DFT results

Q: What does HSE06 on r2SCAN+rVV10 geometries give for a free-standing (001) slab of monoclinic (P21/c) Hf₀.₅Zr₀.₅O₂ with 2 cation layers (Hf/Zr alternating plane by plane, after adsorption of 2 H₂O per side per 27 Å² cell) (remark: not checked against measurements; sensitive to the arrangement of H; the k-mesh can miss a band edge)?
A: The electron affinity from the bulk band edge for the surface with the higher vacuum level is 1.74 eV and the electron affinity measured from the bulk EC to the lower of the two surface vacuum levels is 1.49 eV.

Task: estimate the PBEsol ΔSCF on r2SCAN geometries result for the Hᵢ–N_O center in m-ZrO₂ (charge +2, on the O site with 3 Zr at 2.05 to 2.16 Å, atom: O with 1 N at 1.48 Å and 3 Zr at 2.23 to 2.28 Å, 1.5 Å from the defect) (remark: such values missed their lab check).
Answer: O 1s binding energy shift with respect to the corresponding site in the pristine bulk 2.78 eV and ΔEB(O 1s) relative to the perfect-crystal O site average 2.56 eV

Task: estimate the harmonic transition-state theory on rev-vdW-DF2 result for CCCCC* → CCCC* + C* on Si-terminated NbSi₂(101̄2) (remark: this method missed its lab check on barriers; the surface itself rearranges).
Answer: log10 of the forward rate constant in s⁻¹ at 200 °C -0.8, log10 of the forward rate constant in s⁻¹ at 300 °C 1.5, log10 of the forward rate constant in s⁻¹ at 400 °C 3.2 and log10 kb (s⁻¹ per site, unit coverages) at 300 °C -2.3

Task: estimate the PBE0-D3(BJ)//ωB97X-D3(BJ) result for gaseous c-C5H10 (name: cyclopentane).
Answer: first vertical ionization energy 10.81 eV and AIE 10.02 eV

Q: What does r2SCAN+rVV10 give for t-BaTiO₃(001) (space group P4mm) between TiC(001) electrodes in short circuit (16 cation planes thick, ending in TiO2 below and BaO above, rock-salt TiC strained to fit the film, abrupt single-domain model, polarized away from the top interface, planes counted from the interface that the polarization points away from) (remark: not checked against measurements; the electrode is strained by up to 8.2%)?
A: The polar cation–anion offset (out of plane, cation plane no. 13) is 0.11 Å, the polar cation–anion offset (out of plane, cation plane no. 14) is 0.11 Å, the polar cation–anion offset (out of plane, cation plane no. 15) is 0.13 Å and the polar cation–anion offset (out of plane, cation plane no. 16) is 0.01 Å.

Q: What does DFT (r2SCAN) give for O at the coincidence interface of Mo(001) with TiN(001) (substituting for Mo 1.2 Å from the interface plane, one solute atom per 0.79 nm², matched at 8:9 surface cells, rotated by 45°, TiN strained by -0.7% and -0.7%) (remark: not checked against measurements; an idealized interface, with no sites tried inside the TiN; the solute relaxes over 1 Å off that site)?
A: The solute trapping energy relative to an interstitial site in bulk Mo, negative if trapped is -2.67 eV.

Q: What does DD-PBE0 give for nitrogen incorporated in place of oxygen in an amorphous oxide of In, Ga and Zn in the atomic ratio 10:1:1 (threefold O site in the pristine host, with Ga at 1.83 Å, Zn at 1.94 Å and In at 2.13 Å) (remark: a learned potential made the glass; not checked against measurements, and a related check on crystals missed; a single hole may be bound too weakly; one site in one model; may include the glass's own relaxation)?
A: The effective Hubbard correlation energy U of the defect is 0.60 eV.

Task: estimate the ωB97M-V/SMD//B3LYP-D4 with no outer waters result for aqueous [HfF4(H2O)2] (octahedral, singlet).
Answer: lowest Hf–F WBI 0.66, largest WBI among the Hf–F bonds 0.71 and WBI(Hf–OH₂) 0.34